Simulation summary

r2SCAN+D4 predicts that AgLiCdO2 in P3m1 (on the lattice of NaLiCdO2) has a density of states N(E) averaged over approximately EF ± 0.2 eV of 0.408 states/eV per atom. LDA gives CdAg3 in P-6m2 a density of states N(E) averaged over approximately EF ± 0.2 eV of 0.281 states/eV per atom.